Calculations on the (110) surface of MgCu2SiS2Se2 (space group Fmm2) (13.8 Å film) with PBEsol+U (remark: doubtful: it includes the strain energy of another functional's geometry) yield a surface energy σ of 0.68 J/m².
Calculations on the (101) surface of PtAuSn4 (space group P4/mmm) (7.6 Å film) with r²SCAN yield a surface energy σ of 0.40 J/m².